According to PBE0-D3(BJ)//ωB97X-D3(BJ), the electron-attachment-induced fragmentation of vapor-phase V(O)H into VO⁻ and neutral H (remark: not checked against measurements) has a thermochemical threshold E_th(0 K) of 1.37 eV.